Compound; Symmetry; System; Method; Remark; Substitution energy [eV]
NaMgSb; P4/nmm, No. 129; Ag dopant on a Mg site, 1 in 16; r²SCAN; -; 1.36
ordered In0.375Ga0.625Te0.125Se0.875; P3m1, No. 156; Hg dopant on a Ga site (site 3 of 5), 1 in 15; r2SCAN+rVV10; -; 0.98
RbLiCrO4; P6_3, No. 173; N dopant on an O site (5-fold site), 1 in 24; GGA-PBEsol; -; 5.01
LiMnBO3; P-6, No. 174; Zn dopant on a Li site, 1 in 6; HSE; "not the ground state; doubtful: it includes the strain energy of another functional's geometry"; 4.25
RuAl2; Fddd; Be substituting for Al, 1 in 32; PET-OMat-S (machine-learned potential); -; 0.56
NiAlGe; F-43m, No. 216; Zn dopant on a Ni site, 1 in 8; MS-B86bl; doubtful: it includes the strain energy of another functional's geometry; 1.53
PdAl4Si; R-3m, No. 166; Ge dopant on an Al site (4-fold site), 1 in 16; r²SCAN; doubtful; 0.48
Ni6GeTe2; I4mm, No. 107; Se dopant on a Te site (8-fold site), 1 in 8; HSE; -; 0.01